Calculated properties

[hybrid DFT (HSE06)] CuPdSc2 (P4/mmm): density of states N(E) averaged over approximately EF ± 0.2 eV = 0.588 states/eV per atom, average band velocity magnitude at EF = 5.952 10⁵ m/s
[DFT (r2SCAN)] La2Au4ZnGaIn2 (C222): density of states N(E) averaged over approximately EF ± 0.2 eV = 0.577 states/eV per atom, polycrystalline shear modulus in the Voigt-Reuss-Hill approximation = 15.50 GPa, Young's modulus (Voigt–Reuss–Hill average) = 44.00 GPa, Poisson's ratio νH in the Hill approximation = 0.419, longitudinal sound velocity vl (polycrystalline) = 3.258 km s⁻¹, polycrystalline transverse sound velocity = 1.214 km s⁻¹
[MS-B86bl] BaPdN (P42/mmc): density of states N(E) averaged over approximately EF ± 0.2 eV = 0.411 states/eV per atom
[DFT (r2SCAN)] Ga2AlLa (P-3m1): density of states N(E) averaged over approximately EF ± 0.2 eV = 0.465 states/eV per atom
[DFT (r2SCAN)] ordered LaAl1.5Ga0.5 (Pmm2) (remark: doubtful): density of states N(E) averaged over approximately EF ± 0.2 eV = 0.553 states/eV per atom
[DFT (LDA)] rock salt zirconium mononitride: density of states N(E) averaged over approximately EF ± 0.2 eV = 0.315 states/eV per atom, average band velocity magnitude at EF = 10.66 10⁵ m/s
[hybrid DFT (HSE06)] PdRuLa2 (Amm2): density of states N(E) averaged over approximately EF ± 0.2 eV = 0.383 states/eV per atom, average band velocity magnitude at EF = 4.479 10⁵ m/s
[rVV10] Hf2PtSSe5 (P3m1), at 4 GPa: density of states N(E) averaged over approximately EF ± 0.2 eV = 0.108 states/eV per atom
[DFT (r2SCAN)] ZnScMg2 (F-43m): density of states N(E) averaged over approximately EF ± 0.2 eV = 0.418 states/eV per atom, average band velocity magnitude at EF = 6.274 10⁵ m/s, free-carrier plasma energy averaged over all directions = 4.871 eV, direction-averaged ρλ = 13.79 10⁻¹⁶ Ω m²
[hybrid DFT (HSE06)] Ag2ScY (P4/mmm), lattice parameters set to YScCu2 values: density of states N(E) averaged over approximately EF ± 0.2 eV = 0.492 states/eV per atom, average band velocity magnitude at EF = 6.168 10⁵ m/s
[DFT (PBEsol)] Ta2WSiC4 (P3m1): density of states N(E) averaged over approximately EF ± 0.2 eV = 0.487 states/eV per atom, polycrystalline shear modulus in the Voigt-Reuss-Hill approximation = 64.37 GPa, Young's modulus (Voigt–Reuss–Hill average) = 176.4 GPa, stiffness matrix element C11 = 317.8 GPa, stiffness matrix element C12 = 158.1 GPa, stiffness matrix element C13 = 176.2 GPa
[r²SCAN+SOC] HfZrCN (R3m): density of states N(E) averaged over approximately EF ± 0.2 eV = 0.234 states/eV per atom, average band velocity magnitude at EF = 8.769 10⁵ m/s
[DFT (r2SCAN)] C16 NiZr2 (I4/mcm), uniaxially strained by +2.25% along [110], zero transverse strain: density of states N(E) averaged over approximately EF ± 0.2 eV = 0.978 states/eV per atom, E(ε) − E(0) = 4.396 meV/atom, uniaxial normal stress (compression negative) = 3.288 GPa
[hybrid DFT (HSE06)] Sr4La2AlInO2 (I4/mmm): density of states N(E) averaged over approximately EF ± 0.2 eV = 0.127 states/eV per atom, polycrystalline shear modulus in the Voigt-Reuss-Hill approximation = 38.49 GPa, Young's modulus (Voigt–Reuss–Hill average) = 92.73 GPa, stiffness matrix element C11 = 99.36 GPa, stiffness matrix element C12 = 20.05 GPa, stiffness matrix element C13 = 33.63 GPa
[HSE03] CsAs (Cmcm): density of states N(E) averaged over approximately EF ± 0.2 eV = 0.445 states/eV per atom
[AM05] ordered ScP0.25As0.75 (Cmmm), uniaxially strained by -3% along [010]: density of states N(E) averaged over approximately EF ± 0.2 eV = 0.140 states/eV per atom